Computed values

Ti2Co2SbAs [P-4m2]
functional: PBEsol
TiCoSb–TiCoAs mixing energy (F-43m endmembers as reference): 32.86 meV per atom